DFT results

Formula & Theory & Remark & Result \\
\hline
the gas-phase reaction Ge(CF3)4 → Ge(CF3)3 + CF3 & ωB97M-V//PBE0-D3(BJ) & - & BDE at 298 K 306.5 kJ/mol; reaction Gibbs free energy at 298 K and 1 bar 246 kJ/mol; reaction Gibbs free energy at 500 K and 1 bar 203 kJ/mol; reaction Gibbs free energy at 700 K and 1 bar 160 kJ/mol \\
gas-phase reaction BH(NMe2)2 → BH(NMe2) + NMe2 & PBE0-D3(BJ) & not checked against measurements & BDE at 298 K 453.2 kJ/mol; entropy of reaction at 298 K and 1 bar 194 J/(mol K) \\
the gas-phase reaction TiCp2(NEtMe)2 → TiCp2(NEtMe) + NEtMe & PBE0-D3(BJ) & not checked against measurements & BDE at 298 K 166.1 kJ/mol; entropy of reaction at 298 K and 1 bar 230 J/(mol K) \\
gas-phase reaction ScCl2(NEt2) → ScCl2 + NEt2 & ωB97M(2)//PBE0-D3(BJ) & not checked against measurements & BDE at 298 K 380.3 kJ/mol \\